First-principles data

At the r²SCAN's bands fitted to HSE06's (with spin-orbit coupling) level, cubic sodium tetraselenoantimonate shows an E_CBM − E_VBM of the bands used (HSE06+SOC) of 1.88 eV.